We ran LAK on r²SCAN geometries on an O atom (bonded to 3 Ga; 3.38 Å from the defect) at interstitial H (charge -1; as a hydroxyl; nearest metals Ga at 2.3 Å, Ga at 2.5 Å, Ga at 2.6 Å, Ga at 2.7 Å and Ga at 2.7 Å) in a-In-Ga-O (cation ratio In:Ga = 1:5) (remark: such values missed their lab check; a learned potential made the glass; metals trap two of the electrons, and in HSE06 such forms are almost never as stable as charge +1; includes a lasting rearrangement of the glass) and found that its ¹⁷O QCC (C_Q) is 5.69 MHz.
When an O atom (bonded to 1 In and 3 Zn; 3.11 Å from the defect) at an O vacancy holding one H (charge +1; as H on metal; the missing O was bonded to 4 Zn; nearest metals Zn at 1.8 Å, Zn at 2.1 Å, Zn at 2.7 Å, Zn at 2.8 Å and Ga at 3.5 Å) in amorphous 1:3:6 indium-gallium-zinc oxide is calculated with LAK on r²SCAN geometries (remark: such values missed their lab check; a learned potential made the glass; the sign means little, as η is near 1), the ¹⁷O QCC (C_Q) is 1.45 MHz.
When an O atom (bonded to 2 In and 1 Ga at 1.89 to 2.13 Å) in a-In-Ga-O (cation ratio In:Ga = 1:1) (pristine, quenched model 8) is calculated with r²SCAN with semicore states (remark: such values missed their lab check; a learned potential made the glass), the ¹⁷O QCC (C_Q) is 3.24 MHz.
When an O atom (bonded to 3 In and 1 Ga; 3.80 Å from the defect) at an O vacancy (charge 0; the missing O was bonded to 2 In and 1 Ga; nearest metals In at 1.5 Å, In at 2.0 Å, Ga at 2.1 Å, Ga at 3.2 Å and Zn at 3.4 Å) in amorphous 2:1:2 indium-gallium-zinc oxide is calculated with HSE06 on r²SCAN geometries (remark: such values missed their lab check; a learned potential made the glass), the ¹⁷O QCC (C_Q) is 1.47 MHz.
We ran r2SCAN on an O atom (bonded to 2 Ga and 1 Zn; 2.76 Å from the defect) (the higher in coupling of 2 such) at an O vacancy with one H 3.6 Å away (charge -1; as H on metal; the missing O was bonded to 2 Ga and 1 Zn; the metals nearest to the vacant site are Ga at 1.5 Å, Ga at 1.6 Å, Zn at 2.1 Å, Ga at 3.2 Å and Ga at 3.2 Å) in amorphous Ga-Zn oxide (Ga:Zn = 2:1) (remark: such values missed their lab check; a learned potential made the glass; metals trap two of the electrons; includes a lasting rearrangement of the glass) and found that its ¹⁷O QCC (C_Q) is 5.85 MHz and its electric-field-gradient (EFG) asymmetry η is 0.57.
When an O atom (neighbours Ga at 2.04 Å (which has 5 O), In at 2.19 Å (4 O), In at 2.20 Å (4 O), In at 2.21 Å (5 O); 2.54 Å from the defect) at an O vacancy with one H 2.5 Å away (charge -1; as H on metal; the missing O was bonded to 4 In; the metals nearest to the vacant site are In at 1.9 Å, In at 2.0 Å, In at 2.0 Å, In at 2.4 Å and In at 3.7 Å) in amorphous 4:1:1 indium-gallium-zinc oxide is calculated with HSE06 on r²SCAN geometries (remark: such values missed their lab check; a learned potential made the glass; the structure isn't a minimum in HSE06; it may ionize in a larger cell; metals trap two of the electrons, and in HSE06 such forms are almost never as stable as charge +1; includes a lasting rearrangement of the glass), the ¹⁷O QCC (C_Q) is -2.72 MHz and the electric-field-gradient (EFG) asymmetry η is 0.40.
When an O atom (bonded to 4 In; to 3 In without the defect; 3.00 Å from the defect) at an O vacancy holding one H (charge +1; as H on metal; the missing O was bonded to 3 In; nearest metals In at 1.9 Å, In at 2.1 Å, In at 2.3 Å, In at 3.1 Å and Ga at 3.3 Å) in amorphous 2:1:1 indium-gallium-zinc oxide is calculated with HSE06 on r²SCAN geometries (remark: such values missed their lab check; a learned potential made the glass), the ¹⁷O QCC (C_Q) is 3.99 MHz.
We ran LAK on r²SCAN geometries on an O atom (bonded to 4 In at 2.14 to 2.35 Å) in a-In-Zn-O (cation ratio In:Zn = 5:1) (pristine, quenched model 7) (remark: such values missed their lab check; a learned potential made the glass) and found that its ¹⁷O QCC (C_Q) is 3.37 MHz.
When an O atom (bonded to 2 In and 2 Zn at 1.97 to 2.21 Å) in amorphous 2:3:1 indium-gallium-zinc oxide (pristine, quenched model 6) is calculated with r²SCAN with semicore states (remark: such values missed their lab check; a learned potential made the glass), the ¹⁷O QCC (C_Q) is -2.23 MHz.
We ran r²SCAN with semicore states on an O atom (bonded to 1 In and 2 Ga at 1.84 to 2.10 Å) in a-In-Ga-O (cation ratio In:Ga = 1:2) (pristine, quenched model 6) (remark: such values missed their lab check; a learned potential made the glass) and found that its ¹⁷O QCC (C_Q) is 5.38 MHz.
We ran r²SCAN with semicore states on an O atom (bonded to 3 Ga at 1.86 to 1.88 Å) in a-Ga-Zn-O (cation ratio Ga:Zn = 5:1) (pristine, quenched model 7) (remark: such values missed their lab check; a learned potential made the glass) and found that its ¹⁷O QCC (C_Q) is 6.20 MHz.
We ran LAK on r²SCAN geometries on an O atom (bonded to 1 In and 3 Zn at 1.99 to 2.19 Å) in a-In-Zn-O (cation ratio In:Zn = 1:2) (pristine, quenched model 7) (remark: such values missed their lab check; a learned potential made the glass) and found that its ¹⁷O QCC (C_Q) is 1.39 MHz.
We ran LAK on r²SCAN geometries on an O atom (bonded to 1 In, 1 Ga and 2 Zn; 3.23 Å from the defect) at an O vacancy (charge 0; the missing O was bonded to 3 In and 1 Zn; nearest metals In at 1.9 Å, Zn at 2.3 Å, In at 2.4 Å, In at 2.5 Å and Zn at 2.8 Å) in amorphous 2:1:3 indium-gallium-zinc oxide (remark: such values missed their lab check; a learned potential made the glass; it may ionize in a larger cell; the sign means little, as η is near 1) and found that its ¹⁷O QCC (C_Q) is 2.60 MHz.
We ran LAK on r²SCAN geometries on an O atom (bonded to 4 Zn; 3.28 Å from the defect) at an O vacancy holding one H (charge -1; as H on metal; the missing O was bonded to 1 Ga and 2 Zn; nearest metals Zn at 1.5 Å, Ga at 1.6 Å, Zn at 1.9 Å, Ga at 3.2 Å and Zn at 3.2 Å) in a-Ga-Zn-O (cation ratio Ga:Zn = 1:2) (remark: such values missed their lab check; a learned potential made the glass; metals trap two of the electrons, and in HSE06 such forms are almost never as stable as charge +1) and found that its ¹⁷O QCC (C_Q) is 0.95 MHz.
When an O atom (bonded to 1 In, 1 Ga and 1 Zn; 2.97 Å from the defect) at an O vacancy holding one H (charge -1; as H on metal; the missing O was bonded to 1 In, 1 Ga and 2 Zn; nearest metals Ga at 1.7 Å, Zn at 1.9 Å, In at 2.1 Å, Zn at 2.2 Å and Zn at 3.4 Å) in a-InGaZnO4 (cooling rate 270 K/ps) is calculated with r2SCAN (remark: such values missed their lab check; a learned potential made the glass; metals trap two of the electrons, and in HSE06 such forms are almost never as stable as charge +1), the ¹⁷O QCC (C_Q) is 3.95 MHz and the electric-field-gradient (EFG) asymmetry η is 0.77.
We ran LAK on r²SCAN geometries on an O atom (bonded to 2 In, 1 Ga and 1 Zn at 1.85 to 2.34 Å) in amorphous 1:4:1 indium-gallium-zinc oxide (pristine, quenched model 5) (remark: such values missed their lab check; a learned potential made the glass) and found that its ¹⁷O QCC (C_Q) is 3.34 MHz.
We ran LAK on r²SCAN geometries on an O atom (bonded to 3 Ga; 2.83 Å from the defect) at an O vacancy (charge +2; the missing O was bonded to 3 Ga; nearest metals Ga at 2.2 Å, Ga at 2.5 Å, Ga at 2.5 Å, Ga at 3.0 Å and Ga at 3.6 Å) in Ga2O3 with an amorphous structure (remark: such values missed their lab check; a learned potential made the glass) and found that its ¹⁷O QCC (C_Q) is 4.54 MHz.
When an O atom (bonded to 2 In, 1 Ga and 1 Zn; 3.96 Å from the defect) at an O vacancy (charge 0; the missing O was bonded to 1 In and 2 Ga; nearest metals In at 1.5 Å, Ga at 1.6 Å, Ga at 2.4 Å, Zn at 2.7 Å and In at 3.4 Å) in amorphous 3:1:1 indium-gallium-zinc oxide is calculated with LAK on r²SCAN geometries (remark: such values missed their lab check; a learned potential made the glass; the sign means little, as η is near 1), the ¹⁷O QCC (C_Q) is 2.67 MHz.
When an O atom (bonded to 2 Ga and 1 Zn at 1.85 to 2.11 Å) in a-Ga-Zn-O (cation ratio Ga:Zn = 1:1) (pristine, quenched model 6) is calculated with LAK on r²SCAN geometries (remark: such values missed their lab check; a learned potential made the glass), the ¹⁷O QCC (C_Q) is 4.80 MHz.
We ran LAK on r²SCAN geometries on an O atom (bonded to 3 In and 1 Zn; 3.84 Å from the defect) at an O vacancy holding one H (charge +1; as H on metal; the missing O was bonded to 2 In, 1 Ga and 1 Zn; nearest metals In at 2.0 Å, In at 2.1 Å, Ga at 2.7 Å, Zn at 2.9 Å and Zn at 3.0 Å) in amorphous 3:2:1 indium-gallium-zinc oxide (remark: such values missed their lab check; a learned potential made the glass) and found that its ¹⁷O QCC (C_Q) is 5.01 MHz.
When an O atom (bonded to 2 In and 1 Ga; 3.33 Å from the defect) at interstitial H (charge -1; as H on metal; nearest metals Ga at 1.7 Å, In at 2.3 Å, Ga at 2.9 Å, Ga at 3.2 Å and In at 3.3 Å) in a-In-Ga-O (cation ratio In:Ga = 3:1) is calculated with HSE06 on r²SCAN geometries (remark: such values missed their lab check; a learned potential made the glass; usually not the lowest form at this charge), the ¹⁷O QCC (C_Q) is 4.79 MHz.
We ran r²SCAN with semicore states on an O atom (bonded to 2 In and 2 Zn at 1.89 to 2.21 Å) in a-In-Zn-O (cation ratio In:Zn = 2:1) (pristine, quenched model 6) (remark: such values missed their lab check; a learned potential made the glass) and found that its ¹⁷O QCC (C_Q) is 2.56 MHz.
We ran LAK on r²SCAN geometries on an O atom (bonded to 3 In and 1 Zn; 2.70 Å from the defect) at an O vacancy (charge +2; the missing O was bonded to 2 In and 2 Zn; nearest metals In at 2.1 Å, Zn at 2.4 Å, In at 2.6 Å, Zn at 2.8 Å and Zn at 2.8 Å) in amorphous In-Ga-Zn oxide (In:Ga:Zn = 5:1:3) (remark: such values missed their lab check; a learned potential made the glass; includes a lasting rearrangement of the glass) and found that its ¹⁷O QCC (C_Q) is 2.19 MHz.
We ran LAK on r²SCAN geometries on an O atom (bonded to 1 In and 3 Zn; 3.61 Å from the defect) at an O vacancy with one H 2.3 Å away (charge -1; as H on metal; the missing O was bonded to 1 In and 4 Zn; the metals nearest to the vacant site are Zn at 1.5 Å, Zn at 1.7 Å, Zn at 2.0 Å, Zn at 2.4 Å and In at 2.4 Å) in a-In-Zn-O (cation ratio In:Zn = 1:5) (remark: such values missed their lab check; a learned potential made the glass; it may ionize in a larger cell; metals trap two of the electrons, and in HSE06 such forms are almost never as stable as charge +1) and found that its ¹⁷O QCC (C_Q) is 2.60 MHz.
We ran LAK on r²SCAN geometries on an O atom (bonded to 1 In and 3 Zn; 3.02 Å from the defect) at an O vacancy (charge 0; the missing O was bonded to 1 In and 2 Zn; nearest metals Zn at 1.4 Å, Zn at 1.7 Å, In at 1.9 Å, Zn at 3.4 Å and Zn at 3.5 Å) in amorphous In-Zn oxide (In:Zn = 1:1) (remark: such values missed their lab check; a learned potential made the glass) and found that its ¹⁷O QCC (C_Q) is -2.15 MHz.
We ran LAK on r²SCAN geometries on an O atom (bonded to 2 In and 2 Zn at 1.95 to 2.37 Å) in amorphous 1:2:1 indium-gallium-zinc oxide (pristine, quenched model 8) (remark: such values missed their lab check; a learned potential made the glass) and found that its ¹⁷O QCC (C_Q) is 3.82 MHz.